Calculated properties

When Ruddlesden-Popper Ca2SnO4 (stress-free) is calculated with LDA (remark: not checked against measurements), the energy relative to 1 perovskite CaSnO3 + 1 rock-salt CaO is 153.0 meV per formula unit.